Computed values

Formula & Symmetry & Functional & Remark & Maximum local magnetic moment [Bohr magnetons] & Saturation magnetization [T] & Energy change from FM to the most stable non-FM ordering [meV per magnetic atom] \\
\hline
Gd3SiON3H2 & Cmc2_1 & r2SCAN & the magnetic order is undecided & 6.87 & 0.60 & -1 \\